Simulation summary

1. Tl2SrCl4 (Amm2, orthorhombic): r2SCAN+rVV10 volume per atom 29.6 Å3/atom
2. Ba2ZrTeO6 (R3m, rhombohedral): r2SCAN meta-GGA volume per atom 15.6 Å3/atom